DFT results

revPBE gives PbGe3 (R3m, no. 160) (remark: doubtful: it includes the strain energy of another functional's geometry) a formation enthalpy of 0.20 eV atom⁻¹.
vdW-DF-C09 predicts that Nb2SnBaO6 (P4/mmm, no. 123) has a formation enthalpy of -2.72 eV atom⁻¹.